1. CoTi<sub>3</sub>Sn<sub>2</sub>(PO<sub>4</sub>)<sub>6</sub> in P1, no. 1: r2SCAN+U and HSE06 (remark: signs depend on the cell's orientation) piezoelectric matrix element e<sub>31</sub> (stress-charge form) -0.42 C/m², piezoelectric matrix element e<sub>32</sub> (stress-charge form) -0.34 C/m², piezoelectric matrix element e<sub>33</sub> (stress-charge form) -0.67 C/m², piezoelectric matrix element e<sub>34</sub> (stress-charge form) -0.03 C/m², piezoelectric matrix element e<sub>35</sub> (stress-charge form) 0.05 C/m², piezoelectric matrix element e<sub>36</sub> (stress-charge form) 0.01 C/m²
2. B<sub>8</sub>O in Cm, no. 8: r²SCAN (remark: signs depend on the cell's orientation) piezoelectric matrix element e<sub>31</sub> (stress-charge form) 0.00 C/m², piezoelectric matrix element e<sub>32</sub> (stress-charge form) 0.02 C/m², piezoelectric matrix element e<sub>33</sub> (stress-charge form) 0.09 C/m², piezoelectric matrix element e<sub>35</sub> (stress-charge form) -0.03 C/m²
3. BaAg<sub>2</sub>SnSeS<sub>3</sub> in P1, no. 1: r2SCAN+rVV10 and r2SCAN (remark: signs depend on the cell's orientation) piezoelectric matrix element e<sub>31</sub> (stress-charge form) 0.09 C/m², piezoelectric matrix element e<sub>32</sub> (stress-charge form) -0.04 C/m², piezoelectric matrix element e<sub>33</sub> (stress-charge form) -0.04 C/m², piezoelectric matrix element e<sub>34</sub> (stress-charge form) -0.03 C/m², piezoelectric matrix element e<sub>35</sub> (stress-charge form) -0.09 C/m², piezoelectric matrix element e<sub>36</sub> (stress-charge form) 0.08 C/m²
4. Ge<sub>2</sub>B<sub>2</sub>O<sub>5</sub> in P1, no. 1: r²SCAN (remark: signs depend on the cell's orientation) piezoelectric matrix element e<sub>21</sub> (stress-charge form) 0.14 C/m², piezoelectric matrix element e<sub>22</sub> (stress-charge form) 0.47 C/m², piezoelectric matrix element e<sub>23</sub> (stress-charge form) 0.13 C/m², piezoelectric matrix element e<sub>24</sub> (stress-charge form) -0.02 C/m², piezoelectric matrix element e<sub>25</sub> (stress-charge form) -0.13 C/m², piezoelectric matrix element e<sub>26</sub> (stress-charge form) -0.19 C/m²